Task: estimate the r2SCAN-D4//ωB97X-D3(BJ) result for the gas-phase reaction GeHF3 + HF → GeF4 + H2 (remark: the same calculation in ωB97M-V missed its lab check on activation energies).
Answer: enthalpic barrier at 298 K from infinitely separated reactants along the singlet reaction path 128.7 kJ mol⁻¹

Task: estimate the r2SCAN-D4//ωB97X-D3(BJ) result for the gas-phase abstraction Al(CH3CH(CH3)O)(CH3)2 + Br → Al(CH3CH(CH3)O)(CH2)(CH3) + HBr (remark: the same calculation in ωB97M-V missed its lab check on activation energies; the saddle lies below the separated products).
Answer: activation enthalpy at 298 K relative to the separated reactants on the doublet surface 9.7 kJ mol⁻¹

Q: What does PW6B95-D3(BJ)//ωB97X-D3(BJ) give for the gas-phase reaction Ta(OH)Br4 + H2O → Ta(OH)2Br3 + HBr (remark: the same calculation in ωB97M-V missed its lab check on activation energies)?
A: The enthalpic barrier at 298 K from infinitely separated reactants along the singlet reaction path is 4.2 kJ mol⁻¹.

Q: What does PW6B95-D3(BJ)//ωB97X-D3(BJ) give for the gas-phase protolysis MgCp2 + CH3OH → Mg(CH3O)Cp + CpH (remark: the same calculation in ωB97M-V missed its lab check on activation energies; the saddle lies below the separated products)?
A: The enthalpic barrier at 298 K from infinitely separated reactants along the singlet reaction path is 21.2 kJ mol⁻¹.